First-principles data

| crystal | space group | system | method | remark | result |
|---|---|---|---|---|---|
| α-quartz SiO2 | P3_221 | (C_O + C_O) complex, charge -1, C1 symmetry, local vibrational mode: the highest of 2, shared by the defect's C and C, in a phonon gap | RPBE at r2SCAN's lattice | its lab check passed, but had no case like this | mode frequency (harmonic) 1006 cm-1 |
| bare (0001) surface of α-Al2O3 | - | Al atom (bonded to 3 C, and to 3 O of the surface) of intact adsorbed AlMe3, coverage 0.73 per nm² | HSE06 ΔSCF on r2SCAN+rVV10 geometries | its lab check passed, but had no case like this; at best metastable, as a reacted form is lower | Al 2p3/2 chemical shift referenced to the substrate's own Al 2p3/2 line 1.25 eV |
| amorphous SiBCN with 8 at.% H (Si28B24N54C8H10 model) | - | reaction Si-N + NH3 → Si-NH2 + H-N of one molecule with one Si-N bond, at one 1.74 Å bond picked as typical, with the attacked Si bonded to 4 N, and the leaving N to 1 B and 2 Si at angles of 116° and 121° to the bond, with the molecule beside it, before it reacts | r2SCAN+rVV10 | the glass is a bond-switching model; other bonds change too | net atomic charge on the attacked Si (Bader) 3.12 e; Bader effective charge of the departing N atom -2.30 e; atoms-in-molecules (AIM) net charge of the molecule's nitrogen -1.37 e; q_Bader(transferred H) 0.47 e |
| short-circuited SrRuO3/BaTiO3/SrRuO3 (001) capacitor with a tetragonal P4mm film and RuO2-terminated electrodes | - | 17 cation planes thick, ending in BaO, at -2% biaxial strain, cubic perovskite SrRuO3 strained to fit the film, abrupt single-domain model, planes counted from the interface that the polarization points away from | r2SCAN+rVV10 | not checked against measurements | N(EF) in cation plane 13 3.8e-06 per eV per cation; N(EF) in cation plane 14 0.00058 per eV per cation; N(EF) in cation plane 15 0.00056 per eV per cation; N(EF) in cation plane 16 0.023 per eV per cation; N(EF) in cation plane 17 0.025 per eV per cation |